DFT results

Formula	Symmetry	Case	Functional	Remark	Result
Ag1 In1 La1 Sr1	F-43m	-	PBEsol	-	energy of formation -0.34 eV/atom
Mg1 O5 Zn4	I-4	-	PBEsol	-	volume 11.8 Å³/atom
Ta3Cr2	I4/mmm	-	r²SCAN	-	lowest optical phonon at the zone centre (negative if imaginary) 49.05 cm⁻¹
C1 Ti1 W1	Cm	-	PBEsol	-	density of states within about 0.2 eV of the Fermi level 0.416 states/eV per atom; shear modulus (Hill average) 142.5 GPa; Young's modulus (Hill average) 364.2 GPa; Poisson's ratio (Hill average) 0.278; longitudinal speed of sound in a polycrystal 6.504 km/s; transverse speed of sound in a polycrystal 3.606 km/s
Ta2Pd	I4/mcm	-	r²SCAN	-	volume 17.3 Å³/atom
Ag2CuAl3	Cmmm	-	rev-vdW-DF2	without LO-TO splitting	top optical phonon 276 cm-1
Au3 Bi2 Cs1 Na2	R-3m	-	LAK	doubtful: it relaxed to a cell whose proportions differ from the given one's by over 8%	mean electron mass 0.19 m_e
Cd1 Hf2 Zn1	P4/mmm	-	PBEsol	-	energy of formation -0.11 eV/atom
C5 Si3	Cm	-	PET-OMAD-S (machine-learned potential)	-	energy of formation 0.11 eV/atom
Au2 Hg1 Pt1	Cmm2	-	PET-OMat-S (machine-learned potential)	-	highest zone-centre vibration of the computed cell 142.3 cm⁻¹
Pt2 Se3 Te1	P3m1	-1% [1-100] uniaxial strain	optB88-vdW	-	density of states within about 0.2 eV of the Fermi level 0.288 states/eV per atom; energy relative to the unstrained cell 0.717 meV/atom; uniaxial stress, positive in tension -1.030 GPa
Ge3 S8 Sn1	C2	-	WC	doubtful: it includes the strain energy of another functional's geometry	energy of mixing from GeS2 and SnS2 in the I-42d structure -0.656 meV/atom
Al2 W1 Zn1	I-4m2	at 10 GPa	MS2	-	density of states within about 0.2 eV of the Fermi level 0.126 states/eV per atom
Ag1 Cu1 Ga2 Se4	I-42m	constrained to the AgCuAl2Se4 lattice	PET-MAD-S 1.6+D3(BJ) (machine-learned potential)	-	lowest optical phonon at the zone centre (negative if imaginary) 47.27 cm⁻¹
Br1 Cs2 I1 O8	I-4m2	-	r²SCAN	-	lowest optical phonon at the zone centre (negative if imaginary) -41.65 cm⁻¹; mean electronic relative permittivity 2.457; long-wavelength refractive index (mean over directions) 1.567; birefringence (extraordinary less ordinary index) -0.008
Rb2HfBr4I2	C2/m	-2.4% uniaxial strain along [010]	PBEsol	without LO-TO splitting	top optical phonon 200 cm-1